Calculated properties

Formula	Symmetry	System	Method	Remark	Result
clean ruthenium (0001) surface	-	reaction HfCpCl3 → Hf(C5H5)Cl2* + Cl* (HfCpCl3 = trichloro(cyclopentadienyl)hafnium) at a full inhibitor layer of bis(dimethylamino)dimethylsilane (bound by SiMe2(NMe2)2 → SiC6H17N2* + ½ H2; 1.9 per nm²), less one molecule per cell,, 1.57 nm² cell	optB88-vdW//r2SCAN+rVV10	not checked against measurements	transition-state energy relative to the separated reactants -1.87 eV; reaction barrier from the adsorbed state 0.14 eV; TS energy on the inhibited surface relative to that on the uninhibited surface, each at its best site 0.42 eV; reaction energy from the separated reactants to the adsorbed products -2.11 eV
a-In₂O₃	-	O atom (bonded to 3 In; 2.46 Å from the defect) at interstitial H (charge +1; as a hydroxyl; nearest metals In at 2.6 Å, In at 2.6 Å, In at 2.7 Å, In at 3.1 Å and In at 3.3 Å)	HSE06 on r2SCAN geometries	such values missed their lab check; a learned potential made the glass	¹⁷O C_Q 5.05 MHz
amorphous 5:1:6 indium-gallium-zinc oxide	-	Zn atom (bonded to 5 O; 3.81 Å from the defect) at an O vacancy (charge +2; the missing O was bonded to 4 In; nearest metals In at 1.7 Å, In at 2.1 Å, In at 2.3 Å, In at 2.5 Å and Zn at 3.2 Å)	HSE06 on r2SCAN geometries	such values missed their lab check; a learned potential made the glass; includes a lasting rearrangement of the glass	C_Q(⁶⁷Zn) -11.8 MHz
amorphous Al₂O₃ film surface with an areal OH density of 7.2/nm²	-	reaction Mo(CO)6 → Mo(CO)5* + CO at a full inhibitor layer of (dimethylamino)trimethylsilane (bound by SiMe3(NMe2) + H* → SiC3H9* + C2H7N; 2.7 per nm²), 1.11 nm² cell, gas at 10 Pa	transition-state theory on rev-vdW-DF2//r2SCAN+rVV10	not checked against measurements; from a constrained structure, not a true saddle; one patch of a glass that a learned potential made; the separated products may be too high; the slab has a lower form; with estimated vibrations	log10(r_net / s⁻¹) per site at 150 °C, competing reactions neglected -23.1; log10(r_net / s⁻¹) per site at 250 °C, competing reactions neglected -18.8; log10(r_net / s⁻¹) per site at 350 °C, competing reactions neglected -15.8
Pt_W in WSi₂(112) (tetragonal, Si-terminated, site depth 3.1 Å)	-	-	BEEF-vdW on rescaled rev-vdW-DF2 geometries	the same calculation in rev-vdW-DF2 missed its lab check on pure metals	E_f(Pt_W) with respect to solid Pt and W 0.63 eV; solute segregation energy (zero at the corresponding site 5.1 Å deep, negative where this site is more stable) -0.46 eV
monoclinic zirconium dioxide	-	Ta-for-Zr substitution, in its lowest form at each charge	r2SCAN	not checked against measurements	transition level ε(0/+1) measured from the VBM 3.88 eV; d(ET − EV)/dp, +1/0 level 16 meV/GPa; d(EC − ET)/dp, +1/0 level -16 meV/GPa
S/Al(111) with 3.6 S atoms nm⁻² adsorbed on the originally clean surface	-	reaction H2S(g) → S(surface) + H2(g), 0.83 nm² cell	r2SCAN+rVV10	this method missed its lab check	mean energy change of the reaction on going from zero to this coverage -1.94 eV
silicon	-	defect pair of a Ga substitutional and a B substitutional, charge -1, spin 1/2, about C3v symmetry, nucleus: Si with 4 Si at 2.36 to 2.40 Å, 3.63 Å from the atom with the most spin, mean of 3 alike	HSE06	probably depends on the cell's size; the isotropic part lacks core polarization	smallest-magnitude principal value of the ²⁹Si hyperfine tensor -14.5 MHz; median-magnitude eigenvalue of A(²⁹Si) -14.8 MHz; largest-magnitude principal component of A(²⁹Si) -33.9 MHz
the reactant complex of the gas-phase ligand exchange ScCp2Cl + AlH3 → ScHCp2 + AlH2Cl	-	singlet	ωB97M-V//ωB97X-D3(BJ)	not checked against measurements	298 K enthalpy referenced to the isolated reactants -74.4 kJ mol⁻¹
C₁₈H₄₀Cl₂N₂Si₄ crystal	-	molecular crystal, space group P21/c, 2 formula units per primitive cell	rev-vdW-DF2	-	shortest intermolecular C···H distance 2.87 angstrom
Mo(110) surface covered by half a monolayer of oxygen on triply coordinated sites in a (2×1) pattern	-	reaction aniline → C6H6N* + H* (by C-H scission, with the H going to the surface's O), 1.12 nm² cell, gas at 10 Pa	transition-state theory on rev-vdW-DF2//r2SCAN+rVV10	this method missed its lab check on sticking probabilities; the product can fall back, so it assumes a further step that takes 1 s; with estimated vibrations	log10(r_net / s⁻¹) per site at 150 °C, competing reactions neglected -7.5; log10(r_net / s⁻¹) per site at 250 °C, competing reactions neglected -8.8; log10(r_net / s⁻¹) per site at 350 °C, competing reactions neglected -9.7; log10(r_net / s⁻¹) per site at 450 °C, competing reactions neglected -10.3
a-In-Ga-Zn-O (In:Ga:Zn = 1:4:1) containing an H_i defect	-	mean over samples	HSE06 (relaxed in HSE06) + transition-state theory with r2SCAN prefactors	a learned potential made the glass; the activation energy is too high, to judge by measurements	base-10 logarithm of the defect diffusivity in cm²/s at 100 °C, Fermi energy at the conduction band edge, with trapping at charge -1 -20.1; base-10 logarithm of the defect diffusivity in cm²/s at 200 °C, Fermi energy at the conduction band edge, with trapping at charge -1 -16.2; base-10 logarithm of the defect diffusivity in cm²/s at 300 °C, Fermi energy at the conduction band edge, with trapping at charge -1 -13.6; base-10 logarithm of the defect diffusivity in cm²/s at 400 °C, Fermi energy at the conduction band edge, with trapping at charge -1 -11.8
zircon-type hafnium silicate	-	Si vacancy defect, net spin 4 μB at charge +2 and 3 μB at charge +1, in a metastable form at charge +1	r2SCAN	the same atoms are lower as another defect; this method missed its lab check	transition level ε(+1/+2) measured from the VBM 0.16 eV; transition level ε(+1/+2) measured down from the CBM 5.84 eV
HfO + Cl⁺ + 2e⁻ channel in the electron ionization of gas-phase HfOCl	-	-	CCSD(T)//ωB97X-D3(BJ)	not checked against measurements	thermochemical onset at 0 K 17.02 eV
copper	Fm-3m	substitutional In-Pt pair (both on Cu sites), 108-site supercell	PBEsol on rescaled r2SCAN geometries	not checked against measurements; only an order of magnitude, with no vibrational entropy	log10 of the equilibrium association constant K = [XY]/([X][Y]) in dilute solution at 100 °C (pair and free-solute concentrations per host atom) 1.9; log10 of the equilibrium association constant K = [XY]/([X][Y]) in dilute solution at 400 °C (pair and free-solute concentrations per host atom) 1.8
CoSi	P213	-	RPBE on rescaled r2SCAN geometries	not checked against measurements	bulk ballistic G/A along [100] (T = 300 K) 0.0754 ×10¹⁵ S/m²
surface reaction CO(ads) → C(ads) + O(ads) on Rh(211) with 7.5 preadsorbed O atoms per nm²	-	1.07 nm² cell	rev-vdW-DF2	the layer rearranges into a higher form than its reference, and a lower one may exist; the barrier may be too low, as DFT didn't follow the whole path	transition-state C–O bond length for the bond being broken 2.26 angstrom; ν‡ (magnitude of the imaginary frequency, fixed slab) 115 cm⁻¹; q_Bader(ads) at the TS -0.90 e; change in forward activation energy on including zero-point energy -0.04 eV
F at an interstitial site in low-density amorphous InGaZnO₄, ρ = 5.53 g cm⁻³	-	at a site where it rests at charge -1 as a fluoride ion, with F bonded to Ga at 1.94 Å, In at 2.17 Å, Fermi level at the conduction band minimum, against ½F2	HSE06 (relaxed in HSE06)	a learned potential made the glass; not checked against measurements; one site in one model	E^f (q = -1) -3.56 eV
splitting of surface-bound SiCl₂F into surface-bound SiClF and one chlorine adatom on the nickel/silicon-terminated (010) face of NiSi (b the shortest axis, c the longest)	-	-	optB88-vdW//rev-vdW-DF2	not checked against measurements	reaction energy E_rxn, non-interacting separate adsorbates -0.59 eV
NH₃ on GaN(0001) with 75% of top Ga sites capped by OH and 25% by H₂O	-	coverage 0.95 per nm², intact	rev-vdW-DF2//r2SCAN+rVV10	not checked against measurements; the slab has an unscreened polarization field; the surface is metastable, as it has a lower form; at best metastable, as a reacted form is lower in r2SCAN+rVV10	energy of adsorption, negative when adsorption is favorable -0.60 eV
the gas-phase dissociation MoOCl(OtBu)⁻ → MoOCl + OtBu⁻	-	-	ωB97M-V//ωB97X-D3(BJ)	not checked against measurements	D(0 K) 4.07 eV
wurtzite Al₀.₇₅Sc₀.₂₅N co-doped with Zn (4.17% of cation sites) and Hf (4.17% of cation sites)	-	stress-free, one quasi-random Al32Sc12Hf2Zn2N48 cell	LDA	-	static dielectric constant perpendicular to c at fixed strain 9.78; low-frequency dielectric constant for E ∥ c, clamped cell 13.44
amorphous HfO₂ film surface with an areal OH density of 6.7/nm²	-	reaction O-H* + Hf(MeCp)2Me2 → O-Hf(MeCp)2Me* + CH4 (Hf(MeCp)2Me2 = dimethylbis(methylcyclopentadienyl)hafnium) at a full inhibitor layer of aniline (bound by aniline + OH* → C6H6N* + H2O; 4.2 per nm²), less one molecule per cell,, 1.19 nm² cell	ωB97M-V//r2SCAN+rVV10	not checked against measurements; a surface atom is drawn up, over an unknown barrier; an unconfirmed saddle; one patch of a glass that a learned potential made	transition-state energy relative to the separated reactants 1.25 eV; reaction barrier from the adsorbed state 2.23 eV; TS energy on the inhibited surface relative to that on the uninhibited surface, each at its best site 1.69 eV
AlMe2Cl adsorbed on AlN(0001), with three F for every four top Al atoms	-	coverage 1.00 per nm², intact	r2SCAN+rVV10	the slab has an unscreened polarization field; at best metastable, as a reacted form is lower in r2SCAN+rVV10; a bond of the surface opens	total Bader charge summed over the adsorbate atoms, net of nuclear charge 0.13 e; adsorbate-induced shift of the vacuum level -0.02 eV
gas-phase reaction (CH3)3CNH2 → CH3C(CH3)CH3 + NH2	-	-	a collision-limit estimate on r2SCAN-D4//PBE0-D3(BJ) with Lindemann falloff	not checked against measurements	upper-limit log10 k (k in s⁻¹) at 300 °C with 100 Pa of N₂ as bath gas -9.3
aqueous conversion of [RuO(H2O)5]²⁺ (octahedral, triplet) to [Ru(OH)2(H2O)4]²⁺ (octahedral, singlet)	-	balanced by liquid water	ωB97M-V/SMD//B3LYP-D4 with no outer waters	not checked against measurements	ΔG⦵ at 25 °C 20.2 kJ mol⁻¹
the gas-phase dissociative ionization e⁻ + BMe(OMe)2 → BMe(OMe) + OCH3⁺ (rearranged) + 2 e⁻	-	-	ωB97M-V//ωB97X-D3(BJ)	not checked against measurements	thermochemical onset at 0 K 12.93 eV
gas-phase reaction NiCp2 + HF → NiCpF + CpH	-	-	PBE0-D3(BJ)	not checked against measurements	enthalpy of reaction at 298 K 61.0 kJ mol⁻¹; entropy of reaction, ΔS_rxn (T = 298 K, P = 1 bar) 42 J/(mol K)
e + SbClBr₂ → Br + SbClBr+ + 2e (dissociative ionization, gas phase)	-	-	r2SCAN-D4//ωB97X-D3(BJ)	not checked against measurements	thermochemical onset at 0 K 11.03 eV
gas-phase dissociative electron attachment e⁻ + Mo(NtBu)2Me → Mo(NtBu)Me⁻ + NtBu	-	-	ωB97M-V//ωB97X-D3(BJ)	not checked against measurements	thermochemical onset at 0 K 3.71 eV
HZO	Pc	defect pair of a H interstitial defect and a Zr vacancy defect, polar orthorhombic phase, Hf and Zr in alternate (001) planes, charge -1, C1 symmetry	HSE06 at r2SCAN's lattice	-	bond length r(H–O) in the defect centre 0.972 angstrom; H···O distance from the defect H atom to the nearest acceptor it points toward 2.11 angstrom; length of the defect's O-O bond 1.454 angstrom
interstitial B in a stack of amorphous SiO₂ sandwiched between Ru(0001) electrodes, with an excess of 1.1 O per nm²	-	1.4 Å from the electrode's outer plane at interface 1, 10.5×10¹³ per cm²	HSE06	one site in one model; run without spin; not checked against measurements	formation energy at the electrode's Fermi level (against α-rhombohedral B) -1.55 eV